Simulation summary

## AgNbO2F2 (space group Cmmm)
HSE06 hybrid DFT results
calculated least direct gap: 3.07 eV

## B2SeS (space group Cm)
HSE06+D3 results
calculated least direct gap: 3.05 eV
calculated band gap with spin-orbit coupling: 2.87 eV
density: 3.77 g/cm³
energy above competing phases: 9 meV/atom